First-principles data

gas-phase dissociative ionization e⁻ + SiBr(OMe) → SiBr⁺ + OCH3 + 2 e⁻ by CCSD(T)//ωB97X-D3(BJ) (remark: not checked against measurements) => thermochemical threshold E_th(0 K) 12.05 eV
wurtzite CoO(0001) with 5.7 bridging OH per nm² (a model of cobalt's native oxide), bis(ethylcyclopentadienyl)ruthenium adsorbed on a full inhibitor layer of butanethiol (bound by BuSH + OH* → C4H9S* + H2O; 5.7 per nm²), less one molecule per cell,, 1.40 nm² cell, gas at 10 Pa by transition-state theory on HSE06-D3(BJ)//r2SCAN+rVV10 (remark: not checked against measurements; with estimated vibrations) => log10 of the equilibrium fractional coverage by the intact molecule at 250 °C, ignoring reactions -9.6
gas-phase dissociative ionization e⁻ + BH(NMe3) → BH⁺ + NMe3 + 2 e⁻ by B2GP-PLYP-D3(BJ)//ωB97X-D3(BJ) (remark: not checked against measurements; a ground state's spin is unsure) => thermochemical threshold E_th(0 K) 10.59 eV
amorphous In-Ga-Zn oxide (In:Ga:Zn = 2:1:1), O atom (bonded to 2 In and 2 Zn; to 2 In and 1 Zn without the defect; 2.66 Å from the defect) at an O vacancy holding one H (charge -1; as H on metal; the missing O was bonded to 3 In and 1 Zn; nearest metals Ga at 1.6 Å, In at 1.7 Å, In at 2.4 Å, Zn at 3.0 Å and In at 3.6 Å) by HSE06 on r2SCAN geometries (remark: such values missed their lab check; a learned potential made the glass; metals trap two of the electrons, and in HSE06 such forms are almost never as stable as charge +1) => nuclear quadrupole coupling constant C_Q of ¹⁷O -3.05 MHz
Ti [P63/mmc], I2 stacking fault on (0001), under 3% tensile strain along the plane's normal, counting the work against that constant stress by PBEsol on r2SCAN geometries (remark: not checked against measurements) => fault energy per unit area 291 mJ/m²
gaseous GaBr2I, name: dibromoiodogallium by ωB97M-V//ωB97X-D3(BJ) (remark: not checked against measurements) => adiabatic IE 9.80 eV, AEA 2.09 eV
amorphous phase of In-Ga-Zn-O with 3:2:1 cation stoichiometry, In atom (bonded to 5 O; to 4 O without the defect; 2.76 Å from the defect) at interstitial H (charge -1; as a hydroxyl; nearest metals Ga at 2.4 Å, In at 2.8 Å, In at 2.9 Å, In at 3.1 Å and Ga at 3.1 Å) by DFT (r2SCAN) (remark: such values missed their lab check, which had only other elements; a learned potential made the glass; metals trap two of the electrons, and in HSE06 such forms are almost never as stable as charge +1; includes a lasting rearrangement of the glass; the sign means little, as η is near 1) => indium-115 quadrupolar coupling C_Q 209 MHz, asymmetry η_Q of the quadrupole coupling tensor 0.96
zincblende ZnSe, Be incorporated on the Zn sublattice, 1 × 10²⁰ neutral defects per cubic centimeter by HSE06 (partly with r2SCAN force constants) + T-matrix and Boltzmann transport (remark: the same calculation in r2SCAN missed its lab check; a lower structure may have been missed; this charge state may not be the stable one) => mean phonon-defect scattering rate τ⁻¹ at 0.5 THz from the force-constant perturbation V_K alone 0.011 ns⁻¹, mean phonon-defect scattering rate τ⁻¹ at 1 THz from the force-constant perturbation V_K alone 0.27 ns⁻¹, mean phonon-defect scattering rate τ⁻¹ at 1.5 THz from the force-constant perturbation V_K alone 2.5 ns⁻¹, mean phonon-defect scattering rate τ⁻¹ at 2 THz from the force-constant perturbation V_K alone 14 ns⁻¹, mean phonon-defect scattering rate τ⁻¹ at 3 THz from the force-constant perturbation V_K alone 41 ns⁻¹
interstitial H in amorphous InGaZnO4, 168-atom sample no. 1 by HISS + transition-state theory with r2SCAN prefactors (remark: a learned potential made the glass; the activation energy is too high, to judge by measurements; the highest saddle's energy is only estimated) => log10 diffusion coefficient (cm²/s) of the defect with charge +1 at T = 100 °C -21.2, log10 diffusion coefficient (cm²/s) of the defect with charge +1 at T = 200 °C -16.7, log10 diffusion coefficient (cm²/s) of the defect with charge +1 at T = 300 °C -13.7, log10 diffusion coefficient (cm²/s) of the defect with charge +1 at T = 400 °C -11.7
an O vacancy with added 2 H near the interface of amorphous Al2O3 on amorphous SiO2, 1.2 Å into the amorphous Al2O3 from interface 1 by HISS (remark: one site in one model; a nearby site is lower; a lower state of another sort isn't counted; includes a wider rearrangement of the stack; a lower structure may be missing; the passivant doesn't stay bonded at the defect; an unsure charge correction; not checked against measurements) => total energy gain from adding 2 free H atoms, with the Fermi level at the top of the valence band of amorphous Al2O3 11.08 eV
appearance of F⁺ from gaseous NbF3Cl2 under electron impact (co-products: NbF2Cl2 + 2 e⁻) by r2SCAN-D4//ωB97X-D3(BJ) (remark: not checked against measurements) => thermochemical threshold E_th(0 K) 22.65 eV
the gas-phase reaction CH3CH2OH + Si(OCH3)(OSiH3)3 → CH3OH + Si(OSiH3)3(OCH2CH3), second reactant: a molecular model of a methoxy group; surface modeled: silica by transition-state theory with Eckart tunneling on ωB97M-V//ωB97X-D3(BJ) (remark: not checked against measurements) => common logarithm of the high-pressure limiting rate coefficient in cm³ molecule⁻¹ s⁻¹ at 100 °C -27.3, common logarithm of the high-pressure limiting rate coefficient in cm³ molecule⁻¹ s⁻¹ at 200 °C -25.2, common logarithm of the high-pressure limiting rate coefficient in cm³ molecule⁻¹ s⁻¹ at 300 °C -23.7, common logarithm of the high-pressure limiting rate coefficient in cm³ molecule⁻¹ s⁻¹ at 400 °C -22.6
methylated a-SiO2 representing SiOCH, with surface densities of 2.8 nm⁻² for Si-CH3 and 1.4 nm⁻² for OH, hexafluoroacetylacetone (enol) adsorbed, lateral cell area: 1.45 nm² by transition-state theory on optB88-vdW//r2SCAN+rVV10 (remark: not checked against measurements; one patch of a glass that a learned potential made; the slab may have a lower form) => Arrhenius E_a for molecular desorption at 250 °C 0.91 eV, log10 of the molecular desorption rate constant in s⁻¹ at 150 °C 7.3, log10 of the molecular desorption rate constant in s⁻¹ at 250 °C 9.4, log10 of the molecular desorption rate constant in s⁻¹ at 350 °C 10.8, log10 of the molecular desorption rate constant in s⁻¹ at 450 °C 11.8
an isolated pair of neutral Ti and Bi atoms, lowest electronic state found, relative to the separate atoms by scalar-relativistic CCSD(T) (remark: not checked against measurements; lacks spin-orbit coupling, which matters here) => two-body interaction energy at 1.1 Å separation 135.9 eV, two-body interaction energy at 1.2 Å separation 92.39 eV, two-body interaction energy at 1.3 Å separation 62.15 eV, two-body interaction energy at 1.4 Å separation 41.84 eV, two-body interaction energy at 1.5 Å separation 28.31 eV, two-body interaction energy at 1.6 Å separation 18.88 eV
amorphous phase of In-Ga-Zn-O with 1:1:2 cation stoichiometry, Ga atom (bonded to 4 O; 3.98 Å from the defect) at interstitial H (charge +1; as a hydroxyl; nearest metals Zn at 2.4 Å, Zn at 2.6 Å, Zn at 2.9 Å, In at 2.9 Å and In at 3.4 Å) by DFT (r2SCAN) (remark: such values missed their lab check; a learned potential made the glass) => ⁷¹Ga quadrupolar coupling constant C_Q -9.7 MHz, asymmetry η_Q of the quadrupole coupling tensor 0.74
reaction Ru(CH3CH)Cp(CO)2* → RuCp(CO)2* + CH3CH* on Ru(10-11) by harmonic transition-state theory on rev-vdW-DF2 (remark: this method missed its lab check on barriers; the barrier may be far too high, as the path may not begin at the reactant's lowest pose) => lg(k_fwd/s⁻¹) at 200 °C 7.4, lg(k_fwd/s⁻¹) at 300 °C 8.4, lg(k_fwd/s⁻¹) at 400 °C 9.1, lg(k_rev/s⁻¹) at 300 °C, site-normalised, unit coverages 3.1
a free-standing (100) film of 6 cation layers cut from β (C2/m) Ga2O3, indexed on a 12.2 × 3.0 × 5.8 Å cell, 2×1 cell, with 2 NH3 taken up on each face per 35 Å² cell by PBEsol on r2SCAN+rVV10 geometries (remark: not checked against measurements) => surface energy σ (mean of both faces, relative to the crystal and free NH3 at 0 K) 0.04 J/m², energy relative to the bulk β (C2/m) phase and free NH3 at 0 K 7.9 meV per cation, mean NH3 uptake energy per molecule, relative to the adsorbate-free film (negative if downhill) -0.603 eV
HCl on an initially clean (110) surface of NiAl, associative (non-dissociative) adsorption at 1.08 nm⁻² by r2SCAN+rVV10 => deformation energy of the substrate 0.00 eV, E(adsorbate in adsorbed geometry) − E(relaxed free adsorbate) 0.01 eV, adsorbate-surface interaction energy E_int at the adsorbed geometry -0.25 eV, dispersion component of the adsorption energy from the nonlocal correlation functional -0.10 eV, zero-point energy change upon adsorption (ΔZPE) 0.00 eV, highest harmonic wavenumber of the adsorbate 2538 cm⁻¹
F-doped amorphous In-Ga-O (one F_O, In:Ga = 1:1), site: O, original bonds: O–Ga 1.84 Å, O–Ga 1.84 Å, O–In 2.18 Å by hybrid DFT (HSE06) (remark: a learned potential made the glass; not checked against measurements; one site in one model) => charge-state transition level (+/-) under the CBM -0.65 eV
non-crystalline HfO2, reaction Hf-O + CH3OH → Hf-OCH3 + H-O of one molecule with one Hf-O bond, minimum encountered when sampling such bonds by rev-vdW-DF2 on r2SCAN+rVV10 geometries (remark: the same calculation in r2SCAN+rVV10 missed its lab check on reaction energies; a learned potential made the glass; the search is unsure in glasses with a metal; the attacked bond doesn't fully break) => energy of the product minus that of the free molecule plus the empty glass 0.04 eV
amorphous phase of In-Ga-Zn-O with 3:1:2 cation stoichiometry, In atom (bonded to 6 O; 3.86 Å from the defect) at an O vacancy holding one H (charge +1; as H on metal; the missing O was bonded to 3 In and 1 Zn; nearest metals Zn at 1.8 Å, In at 2.1 Å, In at 2.5 Å, In at 2.6 Å and Zn at 3.6 Å) by HSE06 on r2SCAN geometries (remark: such values missed their lab check, which had only other elements; a learned potential made the glass) => indium-115 quadrupolar coupling C_Q -286 MHz
hexagonal La2O3 [P-3m1, no. 164], vacancy–vacancy complex (V_La–V_O), lowest-energy configuration for each charge state by DFT (r2SCAN) (remark: not checked against measurements) => V_rel (q = -1, E_F = VBM) 6.9 Å3, relaxation volume in charge state -1 with the Fermi level at the conduction band minimum 6.6 Å3, sensitivity of the defect formation energy to biaxial tensile strain in the (001) plane, charge state -1, electron chemical potential at the VBM -64 meV/%, lowest slope of formation energy vs. tensile strain among defect orientations, uniaxial stress along [100], charge -1, Fermi level at the valence band maximum -14 meV/%, maximum strain derivative of the defect formation energy over orientations, uniaxial tension along [100], charge state -1, Fermi level at the VBM -8 meV/%
isolated neutral Br–Bi atom pair, b = 0 trajectory on the lowest electronic state found, as a function of relative translational energy by scalar-relativistic MP2 (remark: not checked against measurements) => minimum interatomic separation R_min in a collision at 300 eV 0.972 Å, minimum interatomic separation R_min in a collision at 1000 eV 0.720 Å, minimum interatomic separation R_min in a collision at 3000 eV 0.522 Å
wurtzite ZnO [P63mc, no. 186], C incorporated on the O sublattice, charge state 0, 2 unpaired spins, defect concentration 1e20 cm⁻³ by r2SCAN + T-matrix and Boltzmann transport (remark: this method missed its lab check; leaves out scattering by the defect's spin or reorientation; the change in the bonds probably reaches beyond the atoms calculated) => lattice thermal conductivity perpendicular to the c axis at 300 K 34.4 W/(m·K), lattice thermal conductivity along the c axis at 300 K 39.1 W/(m·K)